Computed values

When BaTbAgTe3 in Cmcm is calculated with r2SCANh (remark: 4f moments left out), the net magnetic moment μ is 0.00 μ_B/atom. When LuTi7N8 in Fm-3m is calculated with r2SCAN, the net magnetic moment μ is 0.00 μ_B/atom. We ran r2SCAN+rVV10 on Rb3Br2Cl in P4/mmm and found that its net magnetic moment μ is 0.00 μ_B/atom. We ran r2SCAN on YScO2(O2) in Cm and found that its net magnetic moment μ is 0.00 μ_B/atom.